CCSD(T)//ωB97X-D3(BJ) run on gaseous CClBr2I, name: dibromochloroiodomethane finished: vertical IE = 9.68 eV
r2SCAN meta-GGA run on amorphous-phase InGaZnO4, Zn atom (neighbours O at 1.93, 1.99, 2.02 and 2.04 Å; H at 1.67 Å; nearest metal In at 2.95 Å; 1.67 Å from the defect) at interstitial H (charge 0; as H on metal; nearest metals Zn at 1.7 Å, In at 1.9 Å, Ga at 2.8 Å, Zn at 2.8 Å and In at 2.9 Å) (remark: a learned potential made the glass; the structure isn't a minimum in HSE06; the isotropic part lacks core polarization; this form is never the stable one in HSE06) finished: zinc-67 isotropic hyperfine constant = -35.5 MHz, smallest-magnitude principal component of the zinc-67 hyperfine interaction = -16.5 MHz, ⁶⁷Zn hyperfine principal value (intermediate in magnitude) = -38.0 MHz, principal ⁶⁷Zn hyperfine coupling constant of largest magnitude = -52.1 MHz
r²SCAN+rVV10//rev-vdW-DF2 run on the reaction HCOOH* → CHOH* + O* on Ru(10-11) (remark: not checked against measurements) finished: ΔE_rxn (species adsorbed separately) = -0.72 eV
harmonic transition-state theory on RPBE//rev-vdW-DF2 run on CCHCHCHCHCC* + O* → CCCHCHCHCC* + OH* on Mo(110) finished: log10 k_fwd (s⁻¹ per site, unit coverages) at 200 °C = -7.7, log10 k_fwd (s⁻¹ per site, unit coverages) at 300 °C = -4.1, log10 k_fwd (s⁻¹ per site, unit coverages) at 400 °C = -1.5, 300 °C reverse rate constant per site at unit coverages, log10(k/s⁻¹) = 3.7
r²SCAN+rVV10 run on initially bare HfO2(-111) (monoclinic phase) + 6.9 HBr/nm² adsorbed, A = 1.31 nm² per surface cell (remark: a rebuilt layer, which a real surface needn't reach) finished: mean net atomic charge (Bader) before modification, surface O that gains 2 added H neighbours = -1.25 e, mean net atomic charge (Bader) after modification, surface O with 2 added H neighbors = -1.26 e
r²SCAN-D4//ωB97X-D3(BJ) run on gas-phase dissociative ionization e⁻ + InF3(NHMe2) → InF3⁺ + HNMe2 + 2 e⁻ (remark: not checked against measurements) finished: thermochemical threshold at 0 K = 14.23 eV
rev-vdW-DF2 run on Ag_Mo defect in a free-standing 2H-MoS2 monolayer (remark: not checked against measurements) finished: charge-neutral formation energy from face-centered cubic silver and body-centered cubic molybdenum = 6.77 eV
r²SCAN + Boltzmann transport with a constant mean free path run on EuGe2-type CaSi2, r²SCAN geometry (remark: not checked against measurements) finished: orbital MR (B ⊥ I, Bλ = 100 T nm, three-axis average) = 0.74 %, orbital MR (B ⊥ I, Bλ = 1000 T nm, three-axis average) = 40 %, orbital LMR at B × MFP = 100 T nm (mean of three axes) = 0.21 %, orbital LMR at B × MFP = 1000 T nm (mean of three axes) = 8.4 %
optB88-vdW//rev-vdW-DF2 run on CH3C(CH2)CH3 on the Mo/Si-terminated (110) surface of tetragonal MoSi2 (remark: the same calculation in rev-vdW-DF2 missed its lab check on binding energies) finished: Gibbs adsorption energy within the harmonic approximation at 200 °C and 10 Pa = 0.29 eV, Gibbs adsorption energy within the harmonic approximation at 300 °C and 10 Pa = 0.59 eV, Gibbs adsorption energy within the harmonic approximation at 400 °C and 10 Pa = 0.88 eV
rev-vdW-DF2 run on SnCl4 adsorbed on bare C54-TiSi2(001), coverage 0.64 per nm², reacted: split into SnCl2 (on Si and Ti) and 2 × Cl (on Ti), 2 Sn-Cl bonds opened (remark: not checked against measurements; the thin slab distorts; the surface is metastable, as it has a lower form; other products may be lower) finished: reaction energy for chemisorption from the gas, with reaction at the surface (negative = exothermic) = -6.73 eV
transition-state theory on optB88-vdW//r²SCAN+rVV10 (no better than guessing on published processes) run on bare TiN(100) vs. amorphous SiO2 (4.1 OH nm⁻²), initial uptake of (1-ethyl-1,4-cyclohexadiene)(ethylbenzene)ruthenium after the inhibitor butylphosphonic acid (100 Pa; a layer with a one-molecule gap in each cell wherever it stays), precursor pressure at the surface 10 Pa (remark: r2SCAN+rVV10 missed its lab check on sticking probabilities; first steps on ideal surfaces, not a film's selectivity; one patch of a glass that a learned potential made; the limits are for a further step that takes 1 s or no time; the reference surface relaxed to a lower form; the slab has a lower form; this approach missed its lab check on selectivity; uptake on SiO2 is rough; uptake on TiN(100) may be too low) finished: lower-bound log₁₀ uptake-rate ratio, TiN(100)/SiO2, at 150 °C = -64.7, lower-bound log₁₀ uptake-rate ratio, TiN(100)/SiO2, at 250 °C = -42.2, lower-bound log₁₀ uptake-rate ratio, TiN(100)/SiO2, at 350 °C = -35.2, upper end of the estimated range of log10 of the TiN(100)-to-SiO2 uptake rate ratio at 150 °C = -40.3, upper end of the estimated range of log10 of the TiN(100)-to-SiO2 uptake rate ratio at 250 °C = -33.7, upper end of the estimated range of log10 of the TiN(100)-to-SiO2 uptake rate ratio at 350 °C = -29.1
HSE06-D3(BJ)//r²SCAN+rVV10 run on Si(100)-(2×1):Cl with one Cl on each dimer atom, etch step (*Si)2(*SiCl)GeCl + HCl(g) → (*Si)(*SiCl)GeCl2 + *SiH (HCl breaking the Ge-Si back bond; Ge in place of the reacting Si atom), A = 1.18 nm² per surface cell (remark: r2SCAN+rVV10 missed its lab check on barriers; a lower path may exist) finished: activation energy from the adsorbed state = 1.77 eV, transition state energy with respect to the separated reactants = 1.59 eV, reverse activation barrier, Ea,rev = 1.08 eV, Ea,overall (largest rise from any state to a later one) = 1.77 eV